HSEsol run on LiH [Fm-3m] finished: bulk modulus B = 38 GPa [lab value: bulk modulus = 31.4 GPa (polycrystal, 298 K, 6Li isotope, adiabatic, ultrasound)]